First-principles data

At the r²SCAN+rVV10 level, MgSn₂B₂O₆ (space group P3̄, No. 147) shows a D_calc of 4.25 g/cm3 and a cohesive energy of 5.80 eV per atom.